Simulation summary

With r²SCAN, we obtain for Pb$_{6}$BAs$_{5}$O$_{20}$ (space group P-4) an electron eff. mass (ab plane) of 0.85 m_e and an effective mass of electrons along the crystallographic c axis of 2.1 m_e.

Calculations on BiRb (space group P2$_{1}$/c) with r2SCAN+rVV10 yield an electron effective mass m$_{e}$* along the b direction of 0.38 m_e, a m$_{e}$* (7° from [001]) of 1.2 m_e and a m$_{e}$* (7° from a*) of 2.0 m_e.

With r²SCAN, we obtain for KNO$_{3}$ phase IV an electron effective mass m$_{e}$* along the b direction of 3.9 m_e, an effective mass of electrons along the crystallographic c axis of 32 m_e and an electron m* (∥ a) of 37 m_e.

With r2SCAN+U+rVV10, we obtain for thallium copper cobalt oxide (Tl₂CuCoO₄) (space group Fddd) an electron m* (∥ a) of 0.60 m_e, an effective mass of electrons along the crystallographic c axis of 2.4 m_e and an electron effective mass m$_{e}$* along the b direction of 2.5 m_e.

With r²SCAN, we obtain for BiY$_{3}$O$_{6}$ (space group Cmc2$_{1}$) an electron m* (∥ a) of 0.71 m_e, an electron effective mass m$_{e}$* along the b direction of 1.1 m_e and an effective mass of electrons along the crystallographic c axis of 2.2 m_e.

With r²SCAN, we obtain for Pr3WO6(BO3) (space group P63) an electron eff. mass (ab plane) of 5.1 m_e and an effective mass of electrons along the crystallographic c axis of 2.0 m_e.

Calculations on Li$_{2}$Na$_{2}$B$_{2}$O$_{5}$ (space group Cmcm) with r²SCAN yield an electron m* (∥ a) of 0.40 m_e, an effective mass of electrons along the crystallographic c axis of 0.70 m_e and an electron effective mass m$_{e}$* along the b direction of 0.75 m_e.

Calculations on BeZnTe$_{2}$ (space group R3m) with r2SCAN+rVV10 yield an electron eff. mass (ab plane) of 0.46 m_e and an effective mass of electrons along the crystallographic c axis of 0.23 m_e.

With r2SCAN+U, we obtain for Li3NiOF3 (space group P4/mmm) an electron eff. mass (ab plane) of 14 m_e and an effective mass of electrons along the crystallographic c axis of 21 m_e.

Calculations on ZnHfF6 (space group R-3) with r²SCAN yield an electron eff. mass (ab plane) of 0.60 m_e and an effective mass of electrons along the crystallographic c axis of 0.57 m_e.

Calculations on C₂₄H₂₀AlCl₄P (space group No. 82) with r2SCAN+rVV10 yield an effective mass of electrons along the crystallographic c axis of 2.6 m_e.

Calculations on BeZnS$_{2}$ (space group P-4m2) with r²SCAN yield an electron eff. mass (ab plane) of 0.58 m_e and an effective mass of electrons along the crystallographic c axis of 0.33 m_e.

With r2SCAN+rVV10, we obtain for LiAcI4 (space group C2/m) an electron effective mass m$_{e}$* along the b direction of 0.40 m_e and an electron m* (∥ a) of 1.8 m_e.

Calculations on Y2AgCuO4 (space group P-6m2) with r²SCAN yield an electron eff. mass (ab plane) of 1.4 m_e and an effective mass of electrons along the crystallographic c axis of 0.66 m_e.

Calculations on Cu$_{4}$Bi$_{4}$S$_{9}$ (space group Pnma) with r²SCAN yield an electron effective mass m$_{e}$* along the b direction of 0.29 m_e, an electron m* (∥ a) of 3.3 m_e and an effective mass of electrons along the crystallographic c axis of 3.4 m_e.

With r2SCAN+U, we obtain for Ba$_{3}$Co$_{3}$TeO$_{14}$P$_{2}$ (space group P321) an electron eff. mass (ab plane) of 0.59 m_e and an effective mass of electrons along the crystallographic c axis of 0.68 m_e.